Computed values

According to r2SCAN+rVV10, a Cl atom (in Cl3Si; bonded to Si) of the adsorbed product of the step SiCl3* → SiCl2* + Cl* (earlier: Si2Cl6 dissociates at its bond to SiCl3; SiCl3 = trichlorosilyl) on clean m-HfO₂(1̄11) (coverage = 0.76/nm2) (remark: the product may have lower forms) has a Cl–Si bond length of 2.07 angstrom and a perpendicular height above the outermost heavy atom of the adsorbate-free substrate of 3.4 angstrom.

At the r2SCAN+rVV10 level, a Cl atom (in Cl3Si; bonded to Si, and to Ti of the surface; one of 2 alike) of reacted SiCl4 (split into Cl3Si (on O and Ti) and Cl (on Ti)) on bare TiO₂ anatase (101) surface (coverage = 0.86/nm2) (remark: other products may be lower) shows a Cl–Si bond length of 2.07 angstrom, a Cl–Ti bond length to the surface of 2.83 angstrom and a perpendicular height above the outermost heavy atom of the adsorbate-free substrate of 1.7 angstrom.

According to r2SCAN+rVV10, a Cl atom (bonded to Si of the surface) of reacted HCl (split into Cl (on Si) and H (on Si)) on bare Si(111), with adatoms and rest atoms (2×2) (coverage 0.65 per nm²) (remark: the real surface's full reconstruction is left out; other products may be lower) has a Cl–Si bond length to the surface of 2.07 angstrom and a perpendicular height above the outermost heavy atom of the adsorbate-free substrate of 2.3 angstrom.

At the r2SCAN+rVV10 level, a Cl atom (in Cl3Si; bonded to Si; one of 3 alike) of reacted SiCl4 (split into Cl3Si (on Ge) and Cl (on Si)) on adsorbate-free (100) surface of Si₀.₅Ge₀.₅ with p(2×2)-ordered tilted dimers (coverage = 0.82/nm2) (remark: one random arrangement of the alloy; other products may be lower) shows a Cl–Si bond length of 2.04 angstrom and a perpendicular height above the outermost heavy atom of the adsorbate-free substrate of 2.6 angstrom.